DFT results

Compound, Symmetry, Theory, Remark, Energy of mixing from PtS2 and PtSe2 in the R-3m structure [meV/atom]
Pt₂Se₃S, P2/m, TM, doubtful: it includes the strain energy of another functional's geometry, 4.144